MACE-MPA-0 (machine-learned potential) run on CaNbO3 (11-20) (R3c), slab thickness = 8.3 Å finished: surface energy per unit area = 0.99 J/m²